First-principles data

Ge₃SiO₈ (space group R3̄) by GW (G₀W₀@PBE) -> computed band gap 3.1 eV
AlBN₂ (space group Cm), uniaxially strained by +1.5% along [010] by GGA-PBEsol -> energy relative to the unstrained cell 3.975 meV/atom, uniaxial stress, positive in tension 9.892 GPa
Mg₃Hg₃Zn₂Se₈ (space group Cmm2), keeping the Cd₃Hg₃Zn₂Se₈ lattice by r²SCAN -> bulk modulus 45 GPa
Ni₂GeSi (space group P2₁), (001) plane strained biaxially by -1% by PET-OMat-S (machine-learned potential) -> volume 12 Å³/atom
lead monoxide, two-dimensional (2D) nanosheet by HSE -> ionization energy 5.3 eV
Rb₄Au₇Sn₂ (space group R3̄m), uniaxially strained by +0.75% along [0001] by GGA-PBEsol -> density of states within about 0.4 eV of the Fermi level 0.250 states/eV per atom, energy relative to the unstrained cell 0.181 meV/atom, uniaxial stress, positive in tension 0.301 GPa
PbCaCd2O4 (space group P4/mmm) by SevenNet-0 (machine-learned potential) -> formation energy -1.3 eV/atom
Al₂PAs (space group Pmn2₁) by DFT-LDA -> bulk modulus 82 GPa
CdZnTe₂ (space group P3m1) by PBEsol+D3 -> elastic Debye temperature 178.4 K
BiIn₂SbTe₆, two-dimensional (2D) nanosheet by SCAN -> ionization energy 5.3 eV
niobium subcarbide (space group Fd3̄m) by GGA-PBEsol (remark: doubtful: the average over energy may be far from the value at the Fermi level itself, and can even change the other way) -> density of states within about 0.4 eV of the Fermi level 0.744 states/eV per atom
WMo6 (space group Fmmm), -3% biaxial strain in the (010) plane, other dimensions held by GGA-PBEsol -> mean distance to the nearest neighbour 2.631 Å, shortest distance from W to its first shell of neighbours 2.647 Å, longest distance from W to its first shell of neighbours 2.687 Å
double perovskite Cs2AgInBr6 (space group Fm-3m) by PBEsol+D3(BJ) (remark: without LO-TO splitting) -> highest zone-center phonon frequency 188 cm-1
Mg₂Bi (space group P6/mmm) by PET-OMat-S (machine-learned potential) -> formation energy 0.1 eV/atom
LiSbS2 (space group R-3m), +1% uniaxial strain along [11-20] by PBEsol+D3 -> computed smallest direct gap 0.808 eV
MgCuO₂ (space group P4mm), keeping the MgSnO₂ lattice by revPBE+D3(BJ) -> mean Fermi velocity 6.043 10⁵ m/s